Calculated properties

Q: What does PBEsol+DMFT give for ZnPd3 (space group I4/mmm)?
A: The long-time d-shell moment in the paramagnet (maximum over sites) is 0.026 μB, the maximum equal-time d-shell moment is 0.579 μB and the m*/m_band is 1.043.

Q: What does PBEsol+DMFT give for Mn2 Pt1 W1 (space group P4/mmm)?
A: The long-time d-shell moment in the paramagnet (maximum over sites) is 1.014 μB, the maximum equal-time d-shell moment is 2.217 μB and the m*/m_band is 2.268.